We ran r2SCAN+rVV10 on the (211) surface plane of ZnGaAl2 (No. 123) and found that its γ_surf is 0.96 J m⁻². We ran r2SCAN on the (10-10) surface plane of BeW3O7 (No. 173) and found that its γ_surf is 1.81 J m⁻². When the (100) surface plane of W4SiTe8 (No. 216) is calculated with r2SCAN+rVV10, the γ_surf is 0.50 J m⁻². When the (011) surface plane of Fe2RuTe3Se3 (No. 31) (spin-paired calculation) is calculated with r2SCAN+rVV10 (remark: may be polar), the γ_surf is 1.28 J m⁻².